DFT results

At the PBEsol level, adsorbed atomic I on the (0001) surface of hexagonal ruthenium (Ru) (P63/mmc) (unreconstructed, with the A step (close-packed, with a square microfacet), on the vicinal (01-19) surface with terraces 10.5 Å wide on average, between A and B steps in turn, one I per 8.1 Å of step, with I at the step, bonded to 1 Ru of the step's foot, 2 Ru of the terrace and 1 Ru of the step's edge) (remark: not checked against measurements; on a coarse k-mesh; may be a saddle) shows an energy relative to the most stable step site of 0.22 eV.